Compound, Symmetry, System, Method, Minimum I-Pt distance [Å], Minimum I-Al distance [Å], Distance from I to the nearest ideal Al lattice site (vacant) [Å]
cubic PtAl₂, No. 225, "bound I–vacancy pair, with the vacancy on the Al site,, iodine with 4 Pt and 6 Al in its coordination shell", r²SCAN, 2.70, 3.09, 0.00